Computed values

According to r²SCAN, MgPdIn (space group I4mm, tetragonal) has a quadrupole coupling size (Pd) of 33.8 MHz, a highest NQR line (Pd) of 10.1 MHz, a field gradient Vzz (In) of -7.66 ×10²¹ V/m², a field gradient's asymmetry (In) of 0.00, a quadrupole coupling size (In) of 143 MHz and a highest NQR line (In) of 23.8 MHz.